Computed values

Compound & Space group & Case & Functional & Remark & Result \\
\hline
hydroxylated monoclinic ZrO$_2$ (-111) surface with a bridging OH density of 4.5 nm⁻² & - & reaction MoCl5 → MoCl4* + Cl* at a full inhibitor layer of aniline (bound by aniline + OH* → C6H6N* + H2O; 2.3 per nm²), less one molecule per cell,, 10 Pa gas pressure, 1.33 nm² cell & transition-state theory on HSE06-D3(BJ)//r2SCAN+rVV10 & not checked against measurements; the product can fall back, so it assumes a further step that takes 1 s; with estimated vibrations & log10 of the net rate per site in s⁻¹, ignoring competing reactions (250 °C) -1.7; log10 of the net rate per site in s⁻¹, ignoring competing reactions (400 °C) -1.3; log10 of the net rate per site in s⁻¹, ignoring competing reactions (550 °C) -1.0 \\
wurtzite-structure GaN containing 8.33 at.% lithium and 16.7 at.% hafnium relative to total cations & - & fully relaxed, single Ga$_{36}$Hf$_8$Li$_4$N$_{48}$ SQS, single domain & PBEsol & not checked against measurements & piezoelectric constant e33 1.56 C/m²; piezoelectric constant e31 -0.42 C/m²; piezoelectric constant e15 -0.28 C/m²; piezoelectric constant e31,f of a clamped film -1.07 C/m² \\
amorphous oxide of In and Zn in the atomic ratio 1:3 & - & O atom (bonded to 5 Zn; 2.83 Å from the defect) at an O vacancy holding one H (charge -1; as H on metal; the missing O was bonded to 1 In and 3 Zn; nearest metals Zn at 1.9 Å, Zn at 2.0 Å, Zn at 2.1 Å, In at 2.1 Å and Zn at 3.0 Å) & HSE06 on r2SCAN geometries & such values missed their lab check; a learned potential made the glass; it may ionize in a larger cell; metals trap two of the electrons, and in HSE06 such forms are almost never as stable as charge +1 & quadrupole coupling C_Q of ¹⁷O -3.20 MHz \\
bare (111) face of copper & - & benzotriazole adsorbed, 0.88 nm² supercell & RPBE//r2SCAN+rVV10 & not checked against measurements & molecular adsorption energy (negative if bound) 0.47 eV \\
clean α-Al$_2$O$_3$(0001) & - & surface Al atom (bonded to 3 O, and to N of the adsorbate; 0.3 Å above the adsorbate-free surface's top heavy atom; one of 2 alike) beside intact adsorbed SiH(NMe2)3, at a coverage of 0.73/nm² & PBEsol ΔSCF on r2SCAN+rVV10 geometries & its lab check passed, but had no case like this; its calibration, in a metal, may not carry over & core-level Al 2p3/2 binding energy (from the vacuum level of the adsorbate-free surface, calibrated to one measured line) 78.24 eV \\
rutile TiO2 with 1 La for Ti and 1 interstitial H in 8 formula units & - & lowest arrangement found, stress-free, space group P1 & PBEsol & not checked against measurements; the rutile cell is partly reconstructed & calculated band gap 2.67 eV \\
t-KNbO$_3$(001) (space group P4mm) between Ir-terminated IrAl(001) electrodes in short circuit & - & 17 cation-containing layers, NbO$_2$ facing the electrodes, IrAl of CsCl type strained into registry with the film, atomically abrupt, monodomain & r2SCAN+rVV10 & not checked against measurements; the electrode is strained by up to 6.1%; carriers spilled into the film in r2SCAN+rVV10, so barriers and fields reflect a pinned band edge, not the interface & out-of-plane polarization in the film's middle as a share of the bulk's 76 % \\
hexagonal gallium nitride & P6$_3$mc & Se substituting for N at a prismatic stacking fault (PSF) on (11-20), displacement vector 1/2[1-101], charge state +1 & r²SCAN & not checked against measurements & segregation energy (on the site nearest the fault plane, negative if bound) -0.474 eV \\
La,Si-codoped polar orthorhombic (Pca2_1) ZrO$_2$ with La on 12.5% and Si on 6.25% of the cation sites and compensating vacancies on 3.12% of the O sites & - & zero stress, one Zr$_{26}$La$_4$Si$_2$O$_{62}$ special quasirandom structure (SQS) & r2SCAN+rVV10 & the polar phase is strongly distorted & density 5.823 g/cm³; effective polar phonon frequency 270 cm-1 \\
OH-terminated amorphous HfO$_2$ (6.7 OH nm⁻²) & - & reaction HfCl4 → HfCl3* + Cl* at a full inhibitor layer of trimethoxy(propyl)silane (bound by Si(nPr)(OMe)3 + H* → SiC5H13O2* + CH4O; 2.5 per nm²), 10 Pa gas pressure, 1.19 nm² cell & transition-state theory on optB88-vdW//r2SCAN+rVV10 & not checked against measurements; from a constrained structure, not a true saddle; in the adsorbed product the ligand only bridges to the surface; one patch of a glass that a learned potential made; the top may be a constrained point on the way into the layer; with estimated vibrations & log10 of the reverse rate constant in s⁻¹ (250 °C) 5.1 \\
gas-phase dissociative ionization e⁻ + V(O)Me3 → V(O)Me2⁺ + CH3 + 2 e⁻ & - & - & CCSD(T)//ωB97X-D3(BJ) & not checked against measurements; some of this molecule's thresholds have a large triples correction & thermochemical threshold energy at 0 K 10.46 eV \\
reaction Ti(N(CH3)2)2Cl2* + H* → Ti(N(CH3)2)Cl2* + HN(CH3)2* on Al-terminated Al3Ti(110) & - & - & rev-vdW-DF2 & this method puts whole depositions too far uphill & reaction energy (each species adsorbed separately) 0.02 eV \\
Y,Ga-codoped polar orthorhombic (Pca2_1) Hf$_{0.5}$Zr$_{0.5}$O$_2$ with Y on 6.25% and Ga on 6.25% of the cation sites and compensating vacancies on 3.12% of the O sites & - & 0 GPa, one Hf$_{14}$Zr$_{14}$Y$_2$Ga$_2$O$_{62}$ quasirandom supercell, spatially uniform +P to −P switching, tetragonal pathway & HSE06 on r2SCAN+rVV10 geometries & not checked against measurements; the tetragonal structure is distorted & switching barrier 40.2 meV per formula unit \\
amorphous SiO2 with 4.1 OH per nm² & - & N atom (in C2H7NSi; bonded to 2 C and Si) of the adsorbed product of the step O-H* + O-SiH(NMe2)2* → (O)2SiH(NMe2)* + HNMe2 (earlier: SiH(NMe2)3 binds at O-H and loses NMe2 as HNMe2), coverage 0.69 per nm² & r2SCAN on r2SCAN+rVV10 geometries & one small patch, and a learned potential made the glass; the surface is metastable, as it has a lower form; the product may have lower forms & Bader charge of N (ground state) -1.59 e; Bader charge of N (with the core hole, counting its charge) -1.34 e; adsorbate's gain of Bader electrons with the core hole (which overstates the charge transfer) 0.12 \\
lanthanum-doped wurtzite GaN (16.7% of cation sites) & - & zero stress, single Ga$_{40}$La$_8$N$_{48}$ SQS, homogeneous polarization switching via the nonpolar h-BN-like phase & r2SCAN+rVV10 & - & mean travel of the anions relative to the cations 1.278 Å; effective charge of an anion over its travel -2.98 e \\
amorphous In-Ga-Zn-O (In:Ga:Zn = 2:1:1) & - & O atom (bonded to 1 In, 1 Ga and 1 Zn; 3.58 Å from the defect) at an O vacancy (charge 0; the missing O was bonded to 2 In and 2 Zn; nearest metals Zn at 1.6 Å, Zn at 1.9 Å, In at 2.1 Å, In at 2.5 Å and Ga at 3.4 Å) & LAK on r2SCAN geometries & such values missed their lab check; a learned potential made the glass & quadrupole coupling C_Q of ¹⁷O 4.95 MHz \\
a-InGaZnO$_4$ cooled at a rate of 270 × 10¹² K/s & - & O atom (bonded to 2 In and 1 Ga; 3.80 Å from the defect) at an O vacancy (charge 0; the missing O was bonded to 2 In and 1 Ga; nearest metals In at 1.7 Å, In at 1.8 Å, Ga at 2.4 Å, Ga at 3.5 Å and In at 3.7 Å) & r²SCAN & such values missed their lab check; a learned potential made the glass; includes a lasting rearrangement of the glass; the sign means little, as η is near 1 & quadrupole coupling C_Q of ¹⁷O 5.07 MHz; field-gradient asymmetry η 0.94 \\
clean (101) surface of anatase TiO$_2$ with 5.2 O nm⁻² exchanged for Cl at a ratio of 2 Cl per O & - & removal of one surface atom as TiCl4(g), 1.16 nm² surface cell & rev-vdW-DF2//r2SCAN+rVV10 & not checked against measurements; an upper bound & removal energy (at the easiest site found, with any ligands taken from the surface) 1.50 eV \\
amorphous In-Ga-Zn-O (In:Ga:Zn = 4:1:1) & - & O atom (bonded to 4 In at 2.13 to 2.47 Å), undefected host, quenched structure no. 4 & HSE06 on r2SCAN geometries & such values missed their lab check; a learned potential made the glass & quadrupole coupling C_Q of ¹⁷O 1.87 MHz \\
aqueous equilibrium [MoO3(OH)]⁻ + C6H6O2 ⇌ [MoO2(C6H4O2)(OH)(H2O)]⁻ & - & ligand, in any protonation state: catecholate & DLPNO-CCSD(T)/CBS//B3LYP-D4 plus ωB97M-V/SMD solvation with no outer waters & not checked against measurements, and ωB97M-V/SMD's mean absolute error on binding constants is 8.1 log units & log10 of the equilibrium constant at 25 °C 0.3 \\
beta-silicon nitride & - & Bi$_\text{Si}$ defect, N↑ − N↓ equivalent to 1 μB at q = -2 and 0 μB at q = -3 & r2SCAN + one-dimensional multiphonon theory with HSE06 coupling & it has rearranged away from the named sites; one vibration describes it poorly; the repulsion is overstated; depends on where the coupling is taken; such values missed their lab check badly, and real capture can be far faster & direct multiphonon capture cross-section at 300 K (electron capture at charge -2) 4.5e-21 cm² \\
Si dangling bond backed by three Si atoms near the interface of SiO$_2$ on Si$_{0.75}$Ge$_{0.25}$(001) under strain to Si & - & 0.8 Å into the Si0.75Ge0.25 from interface 2, total charge 0, reaction: Si-H + H2O → Si-OH + H2 & RPBE & one path at one site in one model; not checked against measurements & forward barrier 1.12 eV; reverse barrier 1.35 eV; reaction energy (final less initial state) -0.23 eV \\
wurtzite aluminum nitride & P6$_3$mc & Cl$_\text{i}$ defect, at the chemical-potential limit giving the lowest formation energy, Δμ(Cl) = -1.63 eV (elemental reference) & r2SCAN with HSE06 band edges & a lower state may be missing; not converged with the cell's size; not checked against measurements & formation energy with Fermi level at valence band top (charge +1) 5.85 eV; formation energy with Fermi level at valence band top (charge 0) 9.06 eV; formation energy with Fermi level at valence band top (charge -1) 12.21 eV; formation energy with Fermi level in mid gap 8.65 eV \\
Ga dangling bond (backed by three As) with added F near the interface of Al2O3 on In0.5Ga0.5As(110) & - & interface 2: lower (110) face of In$_{0.5}$Ga$_{0.5}$As abutting Al$_2$O$_3$, 0.8 Å into In$_{0.5}$Ga$_{0.5}$As & r²SCAN & one site in one model; the site was built around H, so may be tight; a lower structure may be missing; a nearby site is lower; a lower state of another sort isn't counted; not checked against measurements & passivation reaction energy (negative if exothermic) exchanging atoms with F2 molecules (Fermi level at mid-gap of In0.5Ga0.5As) -3.77 eV; passivation reaction energy (negative if exothermic) from HF, releasing 1/2 H2 (Fermi level at mid-gap of In0.5Ga0.5As) -0.95 eV \\